Compound & Space group & Functional & Remark & Energy of mixing from NaAgSc2Te4 and NaAgSc2Se4 in the P4/mmm structure [meV/atom] \\
\hline
Sc2AgNaTe3Se & P4/mmm & PBEsol & doubtful: the cell and its end members may not have kept one structure & 13.87 \\